formula & symmetry & system & theory & remark & result \\
\hline
wurtzite AlN & P63mc & Zn on Al's site next to Zr on Al's site, charge -1, spin 1/2, about Cs symmetry, nucleus: Zr with 5 N at 1.99 to 2.70 Å, part of the defect and with the most spin & hybrid DFT (HSE06) & - & Voronoi atomic spin population ρ 0.628 electrons; net s-electron spin within the atom's projector augmented-wave sphere 0.043 electrons; local p-channel spin population (PAW-sphere projection) -0.003 electrons; Nd↑ − Nd↓ in the atom's PAW sphere 0.436 electrons; Nf↑ − Nf↓ in the atom's PAW sphere 0.001 electrons \\
first transition state in the aqueous cleavage of the Si-O bond of Si(CH3)2(OH)-OSi(OH)3 (a cluster model of a low-k organosilicate) by HO2⁻ (keeping its O-O bond) & - & 3 further explicit waters, etchant at 1 mol/L, associative path; at this point: Si-O forms and H transfer & B3LYP-D4/C-PCM & - & length of the Si–O bond to the leaving group 1.675 Å; unsigned wavenumber of the imaginary mode 126 cm⁻¹; length of the partially formed Si-O bond 2.441 Å; ∠(incoming group···central atom–leaving group) 80 deg \\
amorphous SiO2 with 4.1 Si-CH3 per nm² & - & one impact of a neutral 50 eV Ar atom, incident along the normal, on a line that passes 0.98 Å from H 1.2 Å above the top and 1.54 Å from H 1.4 Å above the top, slab at 0 K, depths below the host's highest atom, negative above it & r2SCAN molecular dynamics & one trajectory, not a mean; a learned potential made the glass & projectile nearest-neighbour distance after 27.8 fs 1.99 Å; projectile nearest-neighbour distance after 33 fs 1.82 Å; projectile nearest-neighbour distance after 60.3 fs 2.30 Å; projectile nearest-neighbour distance after 103.3 fs 2.13 Å; projectile nearest-neighbour distance after 187.6 fs 2.73 Å; projectile nearest-neighbour distance after 269.8 fs 3.23 Å \\
a-In-Ga-O (cation ratio In:Ga = 2:1) & - & O atom (bonded to 1 In and 2 Ga; 3.28 Å from the defect) at an O vacancy holding one H (charge -1; as H on metal; the missing O was bonded to 2 In and 2 Ga; nearest metals In at 1.9 Å, Ga at 2.1 Å, In at 2.2 Å, Ga at 2.3 Å and Ga at 3.4 Å) & HSE06 on r2SCAN geometries & such values missed their lab check; a learned potential made the glass; it may ionize in a larger cell; metals trap two of the electrons, and in HSE06 such forms are almost never as stable as charge +1; includes a lasting rearrangement of the glass & ¹⁷O C_Q 3.55 MHz \\
gaseous Y(C13H28N3)(C5H5)2 (C13H28N3 has SMILES CC(C)N=C([N-]C(C)C)N(C(C)C)C(C)C) & - & from the crystal with space group P21/c, 4 formula units per primitive cell & rev-vdW-DF2 & - & molecular dipole moment 2.81 D; average length of the Y–N bonds 2.340 Å; average length of the Y–C bonds 2.660 Å \\
amorphous In-Ga oxide (In:Ga = 1:2) & - & O atom (bonded to 2 In and 1 Ga at 1.93 to 2.16 Å), defect-free, quenched sample 6 & HSE06 on r2SCAN geometries & such values missed their lab check; a learned potential made the glass & ¹⁷O C_Q 3.76 MHz \\
hafnium diboride (HfB2) & No. 191 & diffusion of interstitial N & r2SCAN+rVV10 on rescaled r2SCAN geometries & not checked against measurements; a lower path may have been missed & energy barrier to diffusion parallel to the (001) plane uncorrected for zero-point vibrations 1.22 eV; diffusion barrier in the (001) plane with r2SCAN zero-point correction 1.20 eV \\
deprotonation of [RhCl(H2O)5]²⁺ in water to give [RhCl(OH)(H2O)4]⁺ and H⁺ & - & - & LC-ωPBE-D3(BJ)/SMD//B3LYP-D4 with no outer waters and a literature proton hydration energy & the same calculation in ωB97M-V/SMD missed its lab check; the method's mean absolute error on like measurements is 4.1 log units & acid dissociation exponent at 25 °C 0.5 \\